When HfTiTe4 (C2/m) is calculated with DFT-r2SCAN (remark: doubtful: it includes the strain energy of another functional's geometry), the E_form is -0.90 eV atom⁻¹. We ran HSEsol on MnSe₃Ta (P2₁/m) (at 4 GPa) and found that its calculated bandgap is 0.00 eV.